Computed values

crystal; symmetry; system; theory; remark; result
bismuth iron oxide (BiFeO3); R-3; Sb substituting for Bi (Sb_Bi), sublattice concentration 1/8; vdW-DF-cx; doubtful: it includes the strain energy of another functional's geometry; substitution energy E_sub -0.16 eV
LaBrI2; P2_1/m; (001)-oriented surface, thickness t = 22.5 Å; r2SCAN; -; surface energy γ 0.05 J/m²
Y2VAsO8; I-4m2; (100)-oriented surface, thickness t = 10.6 Å; vdW-DF-cx; -; electron affinity (EA) 4.21 eV
Zr2Ti2NbN5; R3m; neutral Nb on the Ti site (Nb_Ti) (site 2 of 2), cell size N_atoms = 40; r2SCAN; doubtful: the cells may differ in a second way, such as a distortion that only some of them made, so their differences needn't come from the stated change; displacement d_max of the most displaced host atom 0.128 angstrom
HfTi5C3; C2/m; neutral C vacancy (site 2 of 4), 36-atom cell; r2SCAN; -; average DOS within approximately ±0.4 eV of the Fermi level 0.682 states/eV per atom
Ti5Te8; C2/m; neutral Te vacancy (V_Te) (site 1 of 3), cell size N_atoms = 26; optB88-vdW; -; average DOS within approximately ±0.4 eV of the Fermi level 0.947 states/eV per atom
zinc orthosilicate-II; -; Mo substituting for Zn (Mo_Zn), sublattice concentration 1/16; HSE06; doubtful: two programs disagree under PBEsol; max. atomic spin moment ms 2.417 μ_B
HfRuCoAl; F-43m; Ga substituting for Al (Ga_Al), sublattice concentration 1/8; r2SCAN; -; substitution energy E_sub 0.54 eV
Hf2Ge; I4/mcm; Mg substituting for Hf (Mg_Hf), sublattice concentration 1/16; r²SCAN+SOC; doubtful: it includes the strain energy of another functional's geometry; substitution energy E_sub 1.83 eV
Pd7PtGe4Si4; Fmm2; middle pair; r2SCAN; -; shortest Pt–Pt distance 3.509 angstrom
CsCo2S2; I4/mmm; (100)-oriented surface, thickness t = 3.7 Å; vdW-DF-cx+SOC; doubtful: it includes the strain energy of another functional's geometry; surface energy γ 0.79 J/m²
GaAl4AsSb4; R3m; (11-20) surface, 4.3 Å film; vdW-DF3-opt2; -; electron affinity (EA) 3.85 eV
Sc10FeRu; P-1; -; HISS; -; "average DOS within approximately ±0.4 eV of the Fermi level 0.701 states/eV per atom; excess enthalpy over a mechanical mixture of C2/m Sc5Fe and C2/m Sc5Ru 1.425 meV atom⁻¹"
wurtz-stannite AgCd2GaSe4; Pmn2_1; neutral Se vacancy (V_Se) (site 2 of 3), 32-atom cell, μi = μi(pure element); LDA; doubtful: it includes the strain energy of another functional's geometry; formation energy E_f 3.08 eV
BaGa2Se4; Cccm; P substituting for Se (P_Se) (site 1 of 2), sublattice concentration 1/16; DD-PBE0; doubtful; computed largest eigenvalue gap in the neighborhood of the Fermi level 1.241 eV
Zn3SSe2; P3m1; neutral H in an interstitial position (H_i), cell size N_atoms = 36; TM; -; "net spin magnetisation per cell 1 μ_B; max. atomic spin moment ms 0.221 μ_B"